DFT results

When Na in an interstitial position ($\mathrm{Na_{i}}$) in beta-silicon nitride (defects of charge +1 at 1×10²⁰ cm⁻³, 300 K, single-mode relaxation time approximation, no scattering by free electrons or holes) is calculated with PBEsol (partly with r²SCAN force constants) + T-matrix and Boltzmann transport (remark: the same calculation in r2SCAN missed its lab check on dopants that give free carriers; the defect's scattering is probably a little low; this method makes the pure crystal's conductivity far too high; rough, as an atom is too loosely held to be harmonic), the phonon frequency at 50% cumulative lattice thermal conductivity is 4.5 THz and the phonon mean free path (MFP) at which cumulative κ reaches 50% of the total is 190 nm. We ran PBEsol (partly with r²SCAN force constants) + T-matrix and Boltzmann transport on Al in an interstitial position ($\mathrm{Al_{i}}$) in BN (boron nitride) [F-43m, #216] (defects of charge +1 at 1×10²⁰ cm⁻³, 300 K, single-mode relaxation time approximation, no scattering by free electrons or holes) (remark: the same calculation in r2SCAN missed its lab check on dopants that give free carriers; the defect's scattering is probably a little low; from a small supercell, whose images affect the defect strongly) and found that its phonon frequency at 50% cumulative lattice thermal conductivity is 9.8 THz and its phonon mean free path (MFP) at which cumulative κ reaches 50% of the total is 68 nm. We ran HSE06 (partly with r²SCAN force constants) + T-matrix and Boltzmann transport on a W-on-In substitution (WIn) in ZnInGaO$_{4}$ (indium gallium zinc oxide) [R3m, #160] (relaxation time approximation at 300 K, ordered configuration, +2 charge state, spin moment 1 μ$_{B}$, defect density 1e20 cm⁻³, carrier scattering excluded) (remark: the same calculation in r2SCAN missed its lab check on dopants that give free carriers; the defect's scattering is probably a little low; leaves out scattering by the defect's spin or reorientation; the change in the bonds probably reaches beyond the atoms calculated; the real, disordered material conducts heat much less well) and found that its phonon frequency at 50% cumulative lattice thermal conductivity is 1.4 THz and its phonon mean free path (MFP) at which cumulative κ reaches 50% of the total is 220 nm. We ran PBEsol (partly with r²SCAN force constants) + T-matrix and Boltzmann transport on B in an interstitial position ($\mathrm{B_{i}}$) in hexagonal gallium nitride (defects of charge +1 at 1×10²⁰ cm⁻³, 300 K, single-mode relaxation time approximation, no scattering by free electrons or holes) (remark: the same calculation in r2SCAN missed its lab check on dopants that give free carriers; the defect's scattering is probably a little low) and found that its phonon frequency at 50% cumulative lattice thermal conductivity is 2.0 THz and its phonon mean free path (MFP) at which cumulative κ reaches 50% of the total is 740 nm. When Fe in an interstitial position ($\mathrm{Fe_{i}}$) in AlSb (aluminum antimonide) [F-43m, #216] (charge state +1, 3 unpaired electrons, free-carrier scattering neglected, defect concentration 1 × 10²⁰ cm⁻³, T = 300 K, RTA) is calculated with PBEsol (partly with r²SCAN force constants) + T-matrix and Boltzmann transport (remark: the same calculation in r2SCAN missed its lab check on dopants that give free carriers; the defect's scattering is probably a little low; leaves out scattering by the defect's spin or reorientation; sensitive to a small gap between the defect's levels), the phonon frequency at 50% cumulative lattice thermal conductivity is 1.1 THz and the phonon mean free path (MFP) at which cumulative κ reaches 50% of the total is 440 nm. When Pt on Al's site in wurtzite AlN [P63mc] (charge +1, 2 unpaired electrons, no free-carrier scattering, 1e20 defects/cm³, 300 K, relaxation-time approximation) is calculated with HSE06 (partly with r²SCAN force constants) + T-matrix and Boltzmann transport (remark: the same calculation in r2SCAN missed its lab check on dopants that give free carriers; the defect's scattering is probably a little low; leaves out scattering by the defect's spin or reorientation), the phonon frequency at 50% cumulative lattice thermal conductivity is 6.7 THz and the phonon mean free path (MFP) at which cumulative κ reaches 50% of the total is 56 nm. When Mn on C's site in 4H-SiC [P63mc] (4H polytype, quasi-cubic (k) C site, charge +1, 2 unpaired electrons, Mn relaxed off the site, like an interstitial beside a vacancy, no free-carrier scattering, 1e20 defects/cm³, 300 K, relaxation-time approximation) is calculated with PBEsol (partly with r²SCAN force constants) + T-matrix and Boltzmann transport (remark: the same calculation in r2SCAN missed its lab check on dopants that give free carriers; the defect's scattering is probably a little low; leaves out scattering by the defect's spin or reorientation; from a small supercell, whose images affect the defect strongly), the phonon frequency at 50% cumulative lattice thermal conductivity is 2.3 THz and the phonon mean free path (MFP) at which cumulative κ reaches 50% of the total is 2000 nm. When interstitial Mg in C [Fd-3m] (charge -2, no free-carrier scattering, 1e20 defects/cm³, 300 K, relaxation-time approximation) is calculated with PBEsol (partly with r²SCAN force constants) + T-matrix and Boltzmann transport (remark: the same calculation in r2SCAN missed its lab check on dopants that give free carriers; from a small supercell, whose images affect the defect strongly), the phonon frequency at 50% cumulative lattice thermal conductivity is 3.7 THz and the phonon mean free path (MFP) at which cumulative κ reaches 50% of the total is 2400 nm. We ran HSE06 (partly with r²SCAN force constants) + T-matrix and Boltzmann transport on a C-on-O substitution (CO) in β-gallium oxide (threefold (two tetrahedral Ga neighbors) O site, charge -1, 1 unpaired electron, no free-carrier scattering, 1e20 defects/cm³, 300 K, relaxation-time approximation) (remark: the same calculation in r2SCAN missed its lab check on dopants that give free carriers; the defect's scattering is probably a little low; leaves out scattering by the defect's spin or reorientation) and found that its phonon frequency at 50% cumulative lattice thermal conductivity is 2.2 THz and its phonon mean free path (MFP) at which cumulative κ reaches 50% of the total is 75 nm. We ran HSE06 (partly with r²SCAN force constants) + T-matrix and Boltzmann transport on a W-on-B substitution (WB) in zinc-blende boron phosphide (uncharged, spin moment 1 μ$_{B}$ per defect, 1e20 defects per cm³, 300 K, single-mode relaxation time approximation) (remark: the same calculation in r2SCAN missed its lab check; leaves out scattering by the defect's spin or reorientation; rough, as its electronic state depends on the k-points; the force constants are rough) and found that its phonon frequency at 50% cumulative lattice thermal conductivity is 6.4 THz and its phonon mean free path (MFP) at which cumulative κ reaches 50% of the total is 63 nm. We ran PBEsol (partly with r²SCAN force constants) + T-matrix and Boltzmann transport on a Co-on-Sn substitution (CoSn) in rutile tin dioxide (uncharged, spin moment 1 μ$_{B}$ per defect, 1e20 defects per cm³, 300 K, single-mode relaxation time approximation) (remark: the same calculation in r2SCAN missed its lab check; leaves out scattering by the defect's spin or reorientation; sensitive to a small gap between the defect's levels) and found that its phonon frequency at 50% cumulative lattice thermal conductivity is 2.6 THz and its phonon mean free path (MFP) at which cumulative κ reaches 50% of the total is 69 nm. When a Ge-on-Zr substitution (GeZr) in monoclinic zirconia [P2$_{1}$/c, #14] (defect charge q = 0, n$_{def}$ = 1 × 10^20 cm^-3, T = 300 K, RTA solution) is calculated with HSE06 (partly with r²SCAN force constants) + T-matrix and Boltzmann transport (remark: the same calculation in r2SCAN missed its lab check; the host's anharmonic force constants fit less well than usual), the phonon frequency at 50% cumulative lattice thermal conductivity is 2.7 THz and the phonon mean free path (MFP) at which cumulative κ reaches 50% of the total is 22 nm. When Ca on In's site in bixbyite In2O3 [Ia-3] (C2-symmetric In site, charge +1, no free-carrier scattering, 1e20 defects/cm³, 300 K, relaxation-time approximation) is calculated with HSE06 (partly with r²SCAN force constants) + T-matrix and Boltzmann transport (remark: the same calculation in r2SCAN missed its lab check on dopants that give free carriers; the defect's scattering is probably a little low), the phonon frequency at 50% cumulative lattice thermal conductivity is 1.4 THz and the phonon mean free path (MFP) at which cumulative κ reaches 50% of the total is 110 nm. When a Ge-on-Zn substitution (GeZn) in zinc-blende ZnSe [F-43m, #216] (defect charge q = 0, n$_{def}$ = 1 × 10^20 cm^-3, T = 300 K, RTA solution) is calculated with PBEsol (partly with r²SCAN force constants) + T-matrix and Boltzmann transport (remark: the same calculation in r2SCAN missed its lab check; from a small supercell, whose images affect the defect strongly), the phonon frequency at 50% cumulative lattice thermal conductivity is 1.7 THz and the phonon mean free path (MFP) at which cumulative κ reaches 50% of the total is 62 nm. When an Au-on-Zn substitution (AuZn) in wurtzite zinc oxide (RTA at 300 K, 1×10²⁰ cm⁻³ defects in the +1 charge state, Au displaced from the lattice site on relaxation, without phonon–carrier scattering) is calculated with PBEsol (partly with r²SCAN force constants) + T-matrix and Boltzmann transport (remark: the same calculation in r2SCAN missed its lab check on dopants that give free carriers; the defect's scattering is probably a little low; sensitive to a small gap between the defect's levels), the phonon frequency at 50% cumulative lattice thermal conductivity is 2.0 THz and the phonon mean free path (MFP) at which cumulative κ reaches 50% of the total is 50 nm. When the antimony monovacancy (V_Sb) in zinc-blende gallium antimonide [F-43m, #216] (defects of charge +1 at 1×10²⁰ cm⁻³, 300 K, single-mode relaxation time approximation, no scattering by free electrons or holes) is calculated with PBEsol (partly with r²SCAN force constants) + T-matrix and Boltzmann transport (remark: the same calculation in r2SCAN missed its lab check on dopants that give free carriers; the defect's scattering is probably a little low; from a small supercell, whose images affect the defect strongly; the host's gap nearly or wholly closes in this functional; a lower structure may have been missed; this charge state may not be the stable one), the phonon frequency at 50% cumulative lattice thermal conductivity is 0.70 THz and the phonon mean free path (MFP) at which cumulative κ reaches 50% of the total is 310 nm.